Computed values

Within PBEsol on HSE06 geometries, the model's only Al atom bonded to three N and two O in the amorphous Al2O3 in a stack of amorphous Si₃N₄ capped with amorphous Al₂O₃ (remark: atoms' shifts narrowly missed their lab check; one small model of the interface; the frozen core made Al's shifts 12% off in test molecules) is found to have an Al 2p binding energy shift without final-state screening, with zero at the mean line inside the amorphous Al₂O₃ film of -0.25 eV.